Calculated properties

Formula; Space group; Case; Theory; Remark; Result
fluorinated rutile SnO2(110) slab with 9.3 surface F per nm²; -; reaction Sn(SCH3)* + 3 F* → Sn vacancy + SnF3(SCH3)(g) at a top Sn atom (originally bonded to 5 O and 1 F), 1.29 nm² cell; rev-vdW-DF2//r2SCAN+rVV10; "not checked against measurements; a structure isn't fully relaxed; its electronic state is in doubt; sensitive to the slab's thickness"; etch product desorption energy 4.61 eV
aqueous conversion of [Al(C6H15NO3)(H2O)5]³⁺ (octahedral, singlet, ligand bound by 1 alcohol O, protonated at alcohol O ×2 and amine N) to [Al(C6H16NO3)(OH)(H2O)4]³⁺ (octahedral, singlet, ligand bound by 1 alcohol OH, protonated at alcohol O ×2, amine N and coordinated alcohol O); -; "balanced by liquid water; ligand, in any protonation state: triethanolamine"; ωB97M-V/SMD//B3LYP-D4 with 12 explicit outer waters and a learned potential's vibrations; "not checked against measurements; unsure by about 10 kJ/mol"; standard Gibbs energy change (ΔG°, 25 °C) 17.0 kJ mol⁻¹
hexagonal La2O3; P-3m1, trigonal; complex formed by a Ge-on-La substitution and a N-on-O substitution, charge +3, spin 1/2, on the O site with 4 La at a mean 2.39 Å, about C1 symmetry, nucleus: Ge with 3 O at 1.75 to 1.77 Å and 1 N at 1.91 Å, part of the defect, 1.91 Å from the atom with the most spin; HSE06; -; "⁷³Ge NQCC (eQV_zz/h) 31.5 MHz; EFG asymmetry (Vxx − Vyy)/Vzz 0.78; ∫(ρ↑ − ρ↓) dV over the atom's Voronoi cell 0.001 electrons; integrated s spin density inside the atomic PAW sphere -0.005 electrons; integrated p spin density inside the atomic PAW sphere -0.007 electrons; d-orbital spin population in the atom's PAW sphere 0.005 electrons"
θ-Al2O3; -; complex formed by a Hf-on-Al substitution and a Mg-on-Al substitution, charge -1, spin 1/2, on the Al site with 6 O at a mean 1.93 Å and the Al site with 6 O at a mean 1.93 Å, about C1 symmetry, nucleus: Al with 6 O at 1.82 to 1.94 Å, 3.04 Å from the atom with the most spin; DD-PBE0 on HSE06 geometries; -; ∫(ρ↑ − ρ↓) dV over the atom's Voronoi cell 0.010 electrons
amorphous Ga-Zn mixed oxide with a molar Ga-to-Zn ratio of 2:1; -; "Ga atom (bonded to 4 O; 2.71 Å from the defect) at interstitial H (charge -1; as a hydroxyl; nearest metals Ga at 2.5 Å, Zn at 2.5 Å, Ga at 2.5 Å, Ga at 2.7 Å and Ga at 2.8 Å)"; r2SCAN; "such values missed their lab check; a learned potential made the glass; metals trap two of the electrons"; "⁷¹Ga quadrupole coupling constant (C_Q) -13.8 MHz; electric-field-gradient (EFG) asymmetry η 0.39"
CH3N(a) → CH3(a) + N(a) on the Pt(111) facet; -; -; optB88-vdW//rev-vdW-DF2; not checked against measurements; reaction energy with each species adsorbed separately 0.42 eV
amorphous Ga-Zn oxide (Ga:Zn = 1:2); -; "O atom (bonded to 4 Zn; 3.66 Å from the defect) at an O vacancy holding one H (charge -1; as H on metal; the missing O was bonded to 1 Ga and 3 Zn; nearest metals Ga at 1.7 Å, Zn at 1.9 Å, Zn at 2.1 Å, Zn at 2.3 Å and Ga at 3.5 Å)"; r2SCAN; "not checked against measurements; a learned potential made the glass; metals trap two of the electrons, and in HSE06 such forms are almost never as stable as charge +1; without the cell's charged background, about 0.2 eV higher per unit of positive charge; with the core hole its sign may differ"; "initial-state contribution to the O 1s binding energy shift from the average over O atoms in the defect-free film -0.39 eV; defect-induced initial-state shift in the O 1s binding energy of the same atom 0.07 eV"
pristine In0.5Ga0.5As (110) facet; -; Mo atom (bonded to 2 O and 2 Cl, and to As of the surface) of intact adsorbed MoO2Cl2, coverage 0.69 per nm²; HSE06 ΔSCF on r2SCAN+rVV10 geometries; "its lab check passed, but had no case like this; the alloy is an ordered stand-in; its calibration, in a metal, may not carry over; less sure, as electrons probably drifted into a level that the hole pulls down; functionals disagree widely; less sure for a transition metal in a compound"; Mo 3d5/2 binding energy (referenced to the vacuum level of the adsorbate-free surface, calibrated to one measured line) 236.62 eV
diamond (C); -; substitutional Li atom, charge -2, spin 1/2, about C3v symmetry, nucleus: C with 4 C at 1.53 to 1.55 Å, 2.4 Å from the atom with the most spin, mean of 3 alike; r2SCAN on HSE06 geometries; in a test radical the isotropic part was over 25% off the all-electron value; "¹³C isotropic hyperfine parameter a_iso 29.0 MHz; dipolar part of the ¹³C hyperfine interaction, (A∥ − A_iso)/2 4.21 MHz"
(101)-oriented alpha-cristobalite SiO2 with a silanol number of 4.9 OH/nm2 (all single silanols); -; reaction O-H* + InEt3 → O-InEt2* + C2H6 (first ligand exchange), 1.63 nm² cell; r2SCAN+rVV10; not checked against measurements; "adsorption energy E_ads of the reactant (negative = exothermic) -1.04 eV; E(separated products) − E(separated reactants) -2.12 eV; reaction energy ΔE from non-interacting reactants to adsorbed products, desorption not included -2.41 eV; desorption energy of the gas-phase product 0.29 eV"
amorphous In-Ga-Zn oxide (In:Ga:Zn = 1:1:4); -; O atom (bonded to 1 Ga and 3 Zn at 1.84 to 2.09 Å), defect-free, quenched sample 6; LAK on r2SCAN geometries; "such values missed their lab check; a learned potential made the glass"; C_Q(¹⁷O) -1.82 MHz
V_Ge near the GeO2/Ge(001) interface; -; 0.9 Å into the Ge from interface 1, at a site bonded to 2 Ge + 2 O; HISS; "one site in one model; a metastable level in HSE06; includes a wider rearrangement of the stack; the carrier is trapped on other atoms nearby; not converged with the cell's size; the same calculation in HSE06 missed its lab check"; trap energy ET − EV for the -1/-2 transition, referenced to the Ge valence band 0.61 eV